Simulation summary

According to scalar-relativistic r2SCAN, an isolated pair of neutral Kr and Lu atoms (lowest electronic state found, spin-unrestricted) has an expectation value of the total spin-squared operator S² at r = 1.4 Å of 0.76, an expectation value of the total spin-squared operator S² at r = 1.5 Å of 0.76, an expectation value of the total spin-squared operator S² at r = 1.6 Å of 0.76, an expectation value of the total spin-squared operator S² at r = 1.8 Å of 0.78, an expectation value of the total spin-squared operator S² at r = 2 Å of 0.81 and an expectation value of the total spin-squared operator S² at r = 2.2 Å of 0.84.

According to scalar-relativistic r2SCAN, a two-atom system of uncharged Mg and Ar in free space (lowest electronic state found, unrestricted calculation) has an expectation value of the total spin-squared operator S² at r = 0.9 Å of 0.00, an expectation value of the total spin-squared operator S² at r = 1 Å of 0.00, an expectation value of the total spin-squared operator S² at r = 1.1 Å of 0.00, an expectation value of the total spin-squared operator S² at r = 1.2 Å of 0.00, an expectation value of the total spin-squared operator S² at r = 1.3 Å of 0.00 and an expectation value of the total spin-squared operator S² at r = 1.4 Å of 0.00.

According to scalar-relativistic r2SCAN, a two-atom system of uncharged C and Ru in free space (lowest electronic state found, unrestricted calculation) has an expectation value of the total spin-squared operator S² at r = 0.15 Å of 2.00, an expectation value of the total spin-squared operator S² at r = 0.2 Å of 0.00, an expectation value of the total spin-squared operator S² at r = 0.25 Å of 0.00, an expectation value of the total spin-squared operator S² at r = 0.3 Å of 0.00, an expectation value of the total spin-squared operator S² at r = 0.35 Å of 0.00 and an expectation value of the total spin-squared operator S² at r = 0.4 Å of 0.00.

At the scalar-relativistic r2SCAN level, a two-atom system of uncharged Na and Rb in free space (lowest electronic state found, unrestricted calculation) shows an expectation value of the total spin-squared operator S² at r = 0.5 Å of 1.00, an expectation value of the total spin-squared operator S² at r = 0.6 Å of 1.00, an expectation value of the total spin-squared operator S² at r = 0.7 Å of 2.00, an expectation value of the total spin-squared operator S² at r = 0.8 Å of 2.00, an expectation value of the total spin-squared operator S² at r = 0.9 Å of 0.00 and an expectation value of the total spin-squared operator S² at r = 1 Å of 0.00.

According to scalar-relativistic r2SCAN, a two-atom system of uncharged F and Kr in free space (lowest electronic state found, unrestricted calculation) has an expectation value of the total spin-squared operator S² at r = 0.45 Å of 0.75, an expectation value of the total spin-squared operator S² at r = 0.5 Å of 0.75, an expectation value of the total spin-squared operator S² at r = 0.6 Å of 0.75, an expectation value of the total spin-squared operator S² at r = 0.7 Å of 0.75, an expectation value of the total spin-squared operator S² at r = 0.8 Å of 0.75 and an expectation value of the total spin-squared operator S² at r = 0.9 Å of 0.75.

At the scalar-relativistic r2SCAN level, a two-atom system of uncharged Sr and Pd in free space (lowest electronic state found, unrestricted calculation) shows an expectation value of the total spin-squared operator S² at r = 0.3 Å of 2.01, an expectation value of the total spin-squared operator S² at r = 0.35 Å of 0.52, an expectation value of the total spin-squared operator S² at r = 0.4 Å of 2.00, an expectation value of the total spin-squared operator S² at r = 0.45 Å of 6.00, an expectation value of the total spin-squared operator S² at r = 0.5 Å of 0.00 and an expectation value of the total spin-squared operator S² at r = 0.6 Å of 2.01.

At the scalar-relativistic r2SCAN level, an isolated pair of neutral O and As atoms (lowest electronic state found, spin-unrestricted) shows an expectation value of the total spin-squared operator S² at r = 0.45 Å of 3.75, an expectation value of the total spin-squared operator S² at r = 0.5 Å of 3.75, an expectation value of the total spin-squared operator S² at r = 0.6 Å of 0.76, an expectation value of the total spin-squared operator S² at r = 0.7 Å of 3.75, an expectation value of the total spin-squared operator S² at r = 0.8 Å of 0.76 and an expectation value of the total spin-squared operator S² at r = 0.9 Å of 0.76.

According to scalar-relativistic r2SCAN, an isolated pair of neutral Si and Os atoms (lowest electronic state found, spin-unrestricted) has an expectation value of the total spin-squared operator S² at r = 0.6 Å of 2.01, an expectation value of the total spin-squared operator S² at r = 0.7 Å of 2.01, an expectation value of the total spin-squared operator S² at r = 0.8 Å of 2.01, an expectation value of the total spin-squared operator S² at r = 0.9 Å of 0.00, an expectation value of the total spin-squared operator S² at r = 1 Å of 0.00 and an expectation value of the total spin-squared operator S² at r = 1.1 Å of 0.00.

At the scalar-relativistic r2SCAN level, a two-atom system of uncharged O and Mo in free space (lowest electronic state found, unrestricted calculation) shows an expectation value of the total spin-squared operator S² at r = 1 Å of 2.00, an expectation value of the total spin-squared operator S² at r = 1.1 Å of 2.00, an expectation value of the total spin-squared operator S² at r = 1.2 Å of 2.00, an expectation value of the total spin-squared operator S² at r = 1.3 Å of 2.01, an expectation value of the total spin-squared operator S² at r = 1.4 Å of 2.01 and an expectation value of the total spin-squared operator S² at r = 1.5 Å of 6.02.

At the scalar-relativistic r2SCAN level, a two-atom system of uncharged Zr and Tc in free space (lowest electronic state found, unrestricted calculation) shows an expectation value of the total spin-squared operator S² at r = 0.3 Å of 0.76, an expectation value of the total spin-squared operator S² at r = 0.35 Å of 0.76, an expectation value of the total spin-squared operator S² at r = 0.4 Å of 1.75, an expectation value of the total spin-squared operator S² at r = 0.45 Å of 1.50, an expectation value of the total spin-squared operator S² at r = 0.5 Å of 0.76 and an expectation value of the total spin-squared operator S² at r = 0.6 Å of 0.76.

At the scalar-relativistic r2SCAN level, an isolated pair of neutral P and Ar atoms (lowest electronic state found, spin-unrestricted) shows an expectation value of the total spin-squared operator S² at r = 0.15 Å of 3.75, an expectation value of the total spin-squared operator S² at r = 0.2 Å of 0.75, an expectation value of the total spin-squared operator S² at r = 0.25 Å of 0.75, an expectation value of the total spin-squared operator S² at r = 0.3 Å of 0.75, an expectation value of the total spin-squared operator S² at r = 0.35 Å of 0.75 and an expectation value of the total spin-squared operator S² at r = 0.4 Å of 0.75.

According to scalar-relativistic r2SCAN, a two-atom system of uncharged Al and Ru in free space (lowest electronic state found, unrestricted calculation) has an expectation value of the total spin-squared operator S² at r = 1.8 Å of 0.99 and an expectation value of the total spin-squared operator S² at r = 2 Å of 1.23.

At the scalar-relativistic r2SCAN level, a two-atom system of uncharged As and Bi in free space (lowest electronic state found, unrestricted calculation) shows an expectation value of the total spin-squared operator S² at r = 0.35 Å of 0.00, an expectation value of the total spin-squared operator S² at r = 0.4 Å of 2.00, an expectation value of the total spin-squared operator S² at r = 0.45 Å of 6.01, an expectation value of the total spin-squared operator S² at r = 0.5 Å of 2.39, an expectation value of the total spin-squared operator S² at r = 0.6 Å of 2.01 and an expectation value of the total spin-squared operator S² at r = 0.7 Å of 0.00.

According to scalar-relativistic r2SCAN, a two-atom system of uncharged Ne and Ru in free space (lowest electronic state found, unrestricted calculation) has an expectation value of the total spin-squared operator S² at r = 1.1 Å of 2.02, an expectation value of the total spin-squared operator S² at r = 1.2 Å of 2.02, an expectation value of the total spin-squared operator S² at r = 1.3 Å of 2.02, an expectation value of the total spin-squared operator S² at r = 1.4 Å of 2.01, an expectation value of the total spin-squared operator S² at r = 1.5 Å of 2.01 and an expectation value of the total spin-squared operator S² at r = 1.6 Å of 2.01.

At the scalar-relativistic r2SCAN level, a two-atom system of uncharged Si and Te in free space (lowest electronic state found, unrestricted calculation) shows an expectation value of the total spin-squared operator S² at r = 2 Å of 0.00.

According to scalar-relativistic r2SCAN, an isolated pair of neutral P and Ru atoms (lowest electronic state found, spin-unrestricted) has an expectation value of the total spin-squared operator S² at r = 0.2 Å of 0.78, an expectation value of the total spin-squared operator S² at r = 0.25 Å of 0.79, an expectation value of the total spin-squared operator S² at r = 0.3 Å of 0.81, an expectation value of the total spin-squared operator S² at r = 0.35 Å of 3.76, an expectation value of the total spin-squared operator S² at r = 0.4 Å of 3.75 and an expectation value of the total spin-squared operator S² at r = 0.45 Å of 3.75.

At the scalar-relativistic r2SCAN level, a two-atom system of uncharged Ga and Hg in free space (lowest electronic state found, unrestricted calculation) shows an expectation value of the total spin-squared operator S² at r = 1.4 Å of 0.76, an expectation value of the total spin-squared operator S² at r = 1.5 Å of 0.76, an expectation value of the total spin-squared operator S² at r = 1.6 Å of 0.76, an expectation value of the total spin-squared operator S² at r = 1.8 Å of 0.76, an expectation value of the total spin-squared operator S² at r = 2 Å of 0.76 and an expectation value of the total spin-squared operator S² at r = 2.2 Å of 0.76.

At the scalar-relativistic r2SCAN level, a two-atom system of uncharged As and Rh in free space (lowest electronic state found, unrestricted calculation) shows an expectation value of the total spin-squared operator S² at r = 0.7 Å of 2.01, an expectation value of the total spin-squared operator S² at r = 0.8 Å of 2.01, an expectation value of the total spin-squared operator S² at r = 0.9 Å of 2.01, an expectation value of the total spin-squared operator S² at r = 1 Å of 2.10, an expectation value of the total spin-squared operator S² at r = 1.1 Å of 2.01 and an expectation value of the total spin-squared operator S² at r = 1.2 Å of 2.01.

According to scalar-relativistic r2SCAN, a two-atom system of uncharged Sb and La in free space (lowest electronic state found, unrestricted calculation) has an expectation value of the total spin-squared operator S² at r = 0.8 Å of 6.01, an expectation value of the total spin-squared operator S² at r = 0.9 Å of 12, an expectation value of the total spin-squared operator S² at r = 1 Å of 2.01, an expectation value of the total spin-squared operator S² at r = 1.1 Å of 2.01, an expectation value of the total spin-squared operator S² at r = 1.2 Å of 2.01 and an expectation value of the total spin-squared operator S² at r = 1.3 Å of 2.01.

At the scalar-relativistic r2SCAN level, a two-atom system of uncharged F and Si in free space (lowest electronic state found, unrestricted calculation) shows an expectation value of the total spin-squared operator S² at r = 0.8 Å of 0.76, an expectation value of the total spin-squared operator S² at r = 0.9 Å of 0.76, an expectation value of the total spin-squared operator S² at r = 1 Å of 0.76, an expectation value of the total spin-squared operator S² at r = 1.1 Å of 0.76, an expectation value of the total spin-squared operator S² at r = 1.2 Å of 0.76 and an expectation value of the total spin-squared operator S² at r = 1.3 Å of 0.76.

According to scalar-relativistic r2SCAN, an isolated pair of neutral Ga and Os atoms (lowest electronic state found, spin-unrestricted) has an expectation value of the total spin-squared operator S² at r = 0.8 Å of 0.76, an expectation value of the total spin-squared operator S² at r = 0.9 Å of 0.76, an expectation value of the total spin-squared operator S² at r = 1 Å of 0.76, an expectation value of the total spin-squared operator S² at r = 1.1 Å of 0.76, an expectation value of the total spin-squared operator S² at r = 1.2 Å of 0.76 and an expectation value of the total spin-squared operator S² at r = 1.3 Å of 0.76.

According to scalar-relativistic r2SCAN, a two-atom system of uncharged O and Sb in free space (lowest electronic state found, unrestricted calculation) has an expectation value of the total spin-squared operator S² at r = 0.2 Å of 0.76, an expectation value of the total spin-squared operator S² at r = 0.25 Å of 0.76, an expectation value of the total spin-squared operator S² at r = 0.3 Å of 0.76, an expectation value of the total spin-squared operator S² at r = 0.35 Å of 0.76, an expectation value of the total spin-squared operator S² at r = 0.4 Å of 3.76 and an expectation value of the total spin-squared operator S² at r = 0.45 Å of 3.76.

According to scalar-relativistic r2SCAN, a two-atom system of uncharged Be and I in free space (lowest electronic state found, unrestricted calculation) has an expectation value of the total spin-squared operator S² at r = 1 Å of 0.75, an expectation value of the total spin-squared operator S² at r = 1.1 Å of 0.75, an expectation value of the total spin-squared operator S² at r = 1.2 Å of 0.75, an expectation value of the total spin-squared operator S² at r = 1.3 Å of 0.75, an expectation value of the total spin-squared operator S² at r = 1.4 Å of 0.75 and an expectation value of the total spin-squared operator S² at r = 1.5 Å of 0.75.

According to scalar-relativistic r2SCAN, an isolated pair of neutral K and Tc atoms (lowest electronic state found, spin-unrestricted) has an expectation value of the total spin-squared operator S² at r = 1.2 Å of 2.01, an expectation value of the total spin-squared operator S² at r = 1.3 Å of 2.01, an expectation value of the total spin-squared operator S² at r = 1.4 Å of 2.01, an expectation value of the total spin-squared operator S² at r = 1.5 Å of 1.00, an expectation value of the total spin-squared operator S² at r = 1.6 Å of 1.00 and an expectation value of the total spin-squared operator S² at r = 1.8 Å of 2.10.